Computed values

| formula | space group | functional | atomic volume [Å3/atom] |
|---|---|---|---|
| orthorhombic Fe3CoNi2 | Pmmm, orthorhombic | PBE | 11.3 |